Computed values

Sc2AgS (Cmcm) by r²SCAN → stiffness coefficient c66 19.8 GPa